Simulation summary

Calculations on the reaction N-H* + Ge(NMe2)4 → N-Ge(NMe2)3* + HNMe2 (first ligand exchange) on β-Si3N4(0001) terminated with 6.0 NH2 and 6.0 NH groups per nm² (cell area 1.50 nm²) with r2SCAN+rVV10 yield a d(Ge–N) of the new bond in the product of 1.83 Å. With r2SCAN+rVV10, we obtain for the reaction GeH4(g) → GeH3* + H* (dissociative adsorption; GeH3 goes to the N atom and H to the In atom) at two bonded surface atoms (bare In and bare N) on clean (11-20)-oriented InN surface (1.40 nm² supercell) a d(Ge-N) of the new bond, product of 1.84 Å and a d(H-In) of the new bond, product of 1.72 Å.